First-principles data

| Compound | Symmetry | Case | Method | Remark | a_iso(¹⁴N) [MHz] | ¹⁴N anisotropic hyperfine constant b (A∥ = a + 2b) [MHz] |
|---|---|---|---|---|---|---|
| β-Si3N4 | P63/m | P on Si's site next to a vacancy of N, charge -3, spin 1/2, on the N site with 3 Si at a mean 1.74 Å, about Cs symmetry, nucleus: N with 2 Si at 1.62 to 1.63 Å, 2.75 Å from the atom with the most spin | r²SCAN on HSE06 geometries | its atoms moved far from the named sites; in a test radical the isotropic part was over 25% off the all-electron value | 49.0 | 5.61 |